Ga₃NPAs (P3m1, no. 156); r2SCAN meta-GGA; density of states N(E) averaged over approximately EF ± 0.2 eV: 0.072 states/eV per atom
rutile-type iridium oxide; DFT (PBEsol); density of states N(E) averaged over approximately EF ± 0.2 eV: 0.471 states/eV per atom
Co₃Fe (Pmm2, no. 25); r2SCAN meta-GGA; density of states N(E) averaged over approximately EF ± 0.2 eV: 1.080 states/eV per atom; average Fermi velocity: 2.423 10⁵ m/s; spin polarisation near the Fermi level: -74.67 %; maximum site-projected spin moment: 2.822 μ_B
AlB2-type scandium diboride; rSCAN; density of states N(E) averaged over approximately EF ± 0.2 eV: 0.282 states/eV per atom; average Fermi velocity: 6.299 10⁵ m/s
Si₄Ge₃ (C2/m, no. 12); PW91; density of states N(E) averaged over approximately EF ± 0.2 eV: 0.330 states/eV per atom
Nb₄CN₃ (Cmmm, no. 65); r2SCAN meta-GGA; density of states N(E) averaged over approximately EF ± 0.2 eV: 0.372 states/eV per atom
Sn₂Cu₃Ni₃ (Pmm2, no. 25), +3% shear strain between [010] and [001]; r2SCAN+rVV10; density of states N(E) averaged over approximately EF ± 0.2 eV: 0.514 states/eV per atom
ordered Zr₀.₅Ti₀.₅Si₂ (F222, no. 22), +0.8% uniaxial strain along [010]; DFT (PBE); density of states N(E) averaged over approximately EF ± 0.2 eV: 0.359 states/eV per atom; E(ε) − E(0): 0.683 meV/atom; stress along the uniaxial loading direction (positive for tension): 2.076 GPa